Calculated properties

Calculations on scandium tin telluride (ScSnTe) (space group P4/nmm) with r2SCAN+rVV10 yield an unscreened Drude plasma frequency ħω_p of 4.81 eV, a minimum unscreened ħω_p over polarizations of 2.42 eV, a lowest volume plasmon energy E_p of 16.01 eV, a solar absorptivity of the opaque material of 47 %, a visible light transmittance of a 10 nm film of 27 % and a bandwidth of hyperbolic dispersion of 0.29 eV.
With r²SCAN, we obtain for Mn2FeNi intermetallic (space group I-4m2) an unscreened Drude plasma frequency ħω_p of 4.37 eV, a minimum unscreened ħω_p over polarizations of 4.05 eV, a lowest volume plasmon energy E_p of 12.37 eV, a solar absorptivity of the opaque material of 42 %, a visible light transmittance of a 10 nm film of 17 % and a bandwidth of hyperbolic dispersion of 0.00 eV.
With r²SCAN, we obtain for Nb5VRh2 intermetallic (space group P-4m2) an unscreened Drude plasma frequency ħω_p of 3.65 eV, a minimum unscreened ħω_p over polarizations of 3.44 eV, a lowest volume plasmon energy E_p of 10.44 eV, a quasi-static Q_LSPR (−ε_1/ε_2) at 633 nm of 0.14, a solar absorptivity of the opaque material of 32 % and a visible light transmittance of a 10 nm film of 11 %.
With r²SCAN, we obtain for titanium manganese germanide (TiMnGe) (space group P-62m) an unscreened Drude plasma frequency ħω_p of 2.27 eV, a minimum unscreened ħω_p over polarizations of 1.55 eV, a lowest volume plasmon energy E_p of 18.00 eV, a quasi-static Q_LSPR (−ε_1/ε_2) at 633 nm of 0.01, a solar absorptivity of the opaque material of 47 % and a visible light transmittance of a 10 nm film of 26 %.
Calculations on magnesium platinum antimonide (MgPt6Sb) (space group Fm-3m) with r²SCAN yield an unscreened Drude plasma frequency ħω_p of 4.04 eV, a solar absorptivity of the opaque material of 43 %, a visible light transmittance of a 10 nm film of 14 % and an interband ε_2 averaged over 800–2500 nm of 29.
Calculations on nickel aluminum phosphide (Ni8Al2P) (space group Immm) with r²SCAN yield an unscreened Drude plasma frequency ħω_p of 3.59 eV, a minimum unscreened ħω_p over polarizations of 2.96 eV, a lowest volume plasmon energy E_p of 17.69 eV, a quasi-static Q_LSPR (−ε_1/ε_2) at 633 nm of 0.40, a solar absorptivity of the opaque material of 38 % and a visible light transmittance of a 10 nm film of 29 %.
Calculations on La2Ir3AgGe4 (space group P-4m2) with r²SCAN yield an unscreened Drude plasma frequency ħω_p of 3.87 eV, a minimum unscreened ħω_p over polarizations of 1.94 eV, a lowest volume plasmon energy E_p of 15.40 eV, a quasi-static Q_LSPR (−ε_1/ε_2) at 633 nm of 0.30, a solar absorptivity of the opaque material of 42 % and a visible light transmittance of a 10 nm film of 40 %.
With r²SCAN, we obtain for Cs2Au2Tl (space group C2/c) an unscreened Drude plasma frequency ħω_p of 1.66 eV, a minimum unscreened ħω_p over polarizations of 1.45 eV, a lowest volume plasmon energy E_p of 6.79 eV, a solar absorptivity of the opaque material of 59 %, a visible light transmittance of a 10 nm film of 37 % and a bandwidth of hyperbolic dispersion of 0.00 eV.
With r²SCAN, we obtain for CoPtZnAl (space group F-43m) an unscreened Drude plasma frequency ħω_p of 4.30 eV, a lowest volume plasmon energy E_p of 19.66 eV, a quasi-static Q_LSPR (−ε_1/ε_2) at 633 nm of 0.46, a solar absorptivity of the opaque material of 38 %, a visible light transmittance of a 10 nm film of 23 % and an interband ε_2 averaged over 800–2500 nm of 35.
Calculations on ScMgPt4Ga2 intermetallic (space group P4/mmm) with r²SCAN yield an unscreened Drude plasma frequency ħω_p of 6.14 eV, a minimum unscreened ħω_p over polarizations of 2.26 eV, a lowest volume plasmon energy E_p of 13.52 eV, a quasi-static Q_LSPR (−ε_1/ε_2) at 633 nm of 0.32, a solar absorptivity of the opaque material of 37 % and a visible light transmittance of a 10 nm film of 31 %.
With r²SCAN, we obtain for Ta2NbRu3 intermetallic (space group Pmma) an unscreened Drude plasma frequency ħω_p of 4.30 eV, a minimum unscreened ħω_p over polarizations of 2.65 eV, a lowest volume plasmon energy E_p of 15.04 eV, a solar absorptivity of the opaque material of 41 %, a visible light transmittance of a 10 nm film of 14 % and a bandwidth of hyperbolic dispersion of 0.00 eV.
With r²SCAN, we obtain for zinc zirconium telluride (ZnZrTe2) (space group Amm2) an unscreened Drude plasma frequency ħω_p of 1.51 eV, a minimum unscreened ħω_p over polarizations of 1.28 eV, a lowest volume plasmon energy E_p of 16.78 eV, a solar absorptivity of the opaque material of 55 %, a visible light transmittance of a 10 nm film of 35 % and a bandwidth of hyperbolic dispersion of 0.00 eV.